DFT results

Formula	Space group	System	Functional	Remark	E$_{form}$ [eV/atom]	measured
InGa$_3$Al$_2$As$_6$	P3m1	-	MACE-MPA-0 (machine-learned potential)	-	-0.36	-
10H-ZnS	-	P63mc starting geometry	SevenNet-l3i5 (machine-learned potential)	-	-0.82	ZnS (phase not stated): formation enthalpy = -206 kJ/mol (298 K)
YAlB$_2$N$_4$	P3m1	-	MACE-MPA-0 (machine-learned potential)	doubtful: it includes the strain energy of another functional's geometry	-0.28	-
Ge$_3$In$_2$O$_6$	I4/mmm	-	GGA-PBEsol	-	-0.92	-
Ni$_6$BSn$_2$	P$\bar{6}$2m	-	MACE-MPA-0 (machine-learned potential)	-	-0.17	-
khatyrkite (Al$_2$Cu)	-	-	SCAN	doubtful: it includes the strain energy of another functional's geometry	-0.26	formation enthalpy = -9.75 kcal/mol (298 K)
PbFeTaO$_5$	C2/c	-	PBE+U	-	-2.40	-
WMo$_3$SeTe$_7$	-	2D form	rev-vdW-DF2	-	-0.14	-
In3GaO6	R32	-	MACE-MPA-0 (machine-learned potential)	-	-1.77	-
SnSi$_2$Ge$_3$	I$\bar{4}$m2	-	WC	doubtful: it includes the strain energy of another functional's geometry	0.07	-
SrPbNb$_2$O$_6$	P4/mmm	-	r²SCAN	doubtful: it includes the strain energy of another functional's geometry	-2.58	-
TiCrS2	P-3m1	-	r²SCAN	doubtful: it includes the strain energy of another functional's geometry	-1.24	-